Calculated properties

Compound & Space group & Method & Result \\
\hline
C12H8N2O4S3 & P21212 & r²SCAN+rVV10 & average net Bader charge per C atom 0.03 e; average net Bader charge per H atom 0.10 e; average net Bader charge per O atom -0.50 e; average net Bader charge per N atom 0.31 e; average net Bader charge per S atom 0.09 e \\
YScAg6 & C2/m & r2SCAN & number of electrons in occupied 4d states per Y atom 2.3; Y 4d-band center vs. EF (occupied states) -2.42 eV; number of electrons in occupied 3d states per Sc atom 1.8; Sc 3d-band center vs. EF (occupied states) -2.06 eV; number of electrons in occupied 4d states per Ag atom 9.8; Ag 4d-band center vs. EF (occupied states) -5.11 eV \\